{"compound": "monoclinic HfO2", "space_group": "P21/c", "system": "Sr on Hf's site next to a vacancy of O, charge +1, spin 1/2, on the O site with 3 Hf at a mean 2.08 Å, about C1 symmetry, nucleus: Hf with 7 O at 2.04 to 2.26 Å, 2.21 Å from the atom with the most spin", "method": "r²SCAN on HSE06 geometries", "remark": "this charge is never the stable one; the isotropic part lacks core polarization", "Hf-177 isotropic HFCC [MHz]": -12.9, "¹⁷⁷Hf dipolar HFC A_dip (A∥ = A_iso + 2A_dip) [MHz]": 0.36}
{"compound": "bare cubic TaN(100), distorted", "system": "surface Ta atom (bonded to 5 N, and to Cl of the adsorbate; 0.7 Å below the adsorbate-free surface's top heavy atom) beside reacted MoOCl4 (split into Cl4Mo (on N and Ta) and O (on Ta)), coverage 0.65 per nm²", "method": "RPBE ΔSCF on r²SCAN+rVV10 geometries", "remark": "its lab check passed, but had no case like this; the thin slab distorts; the surface is metastable, as it has a lower form; the slab is probably too thin, so it may be 0.4 eV off; other products may be lower", "XPS chemical shift of Ta 4f7/2 from the substrate component [eV]": -0.05}
{"compound": "hafnium disilicide", "space_group": "Cmcm", "system": "defect pair of a Hf vacancy defect and an interstitial N atom", "method": "RPBE", "remark": "not checked against measurements", "formation energy relative to the most stable N site in the extreme Hf-rich limit, where a native defect has zero formation energy [eV]": 1.29, "formation energy relative to the most stable N site in the extreme Si-rich limit, where a native defect has zero formation energy [eV]": 0.00, "E_f − E_f,min for N sites at mid-range chemical potentials [eV]": 0.01}
{"compound": "bare α-quartz SiO2(0001), closed by siloxane bridges", "system": "reaction GaMe3 → GaMe2* + Me* (dissociative adsorption), 1.44 nm² cell", "method": "HSE06-D3(BJ)//r²SCAN+rVV10", "remark": "another bond may react more easily; may be largely strain; one edge is a state of the slab's back", "theoretical post-reaction bandgap of the thin slab with surface states included and the products still adsorbed [eV]": 6.77}